First-principles data

r2SCAN predicts that CuZn$_{32}$Te$_{32}$ [R3m] has an energy of formation of -0.52 eV per atom.